compound & symmetry & system & method & remark & result \\
\hline
monoclinic hafnium(IV) oxide & P21/c & Se_{O}, +1 charge state, spin-1/2, at the O site with 3 Hf neighbors at an average distance of 2.08 Å, near-C1 symmetry & r2SCAN on HSE06 geometries & this charge is never the stable one & spin population summed over all Hf atoms 0.05 electrons; spin population summed over all O atoms 0.44 electrons; spin population summed over all Se atoms 0.52 electrons \\
ordered Hf0.5Zr0.5O2 & Pc & Sc_{Hf}–Si_{Hf} center, ferroelectric orthorhombic phase with alternating (001) planes of Hf and Zr, q = 0, S = 1/2, near-C1 symmetry & hybrid DFT (HSE06) & a lower, rearranged state exists & spin population summed over all Hf atoms 0.00 electrons; spin population summed over all O atoms 1.02 electrons; spin population summed over all Sc atoms 0.00 electrons; spin population summed over all Si atoms -0.01 electrons; spin population summed over all Zr atoms -0.01 electrons \\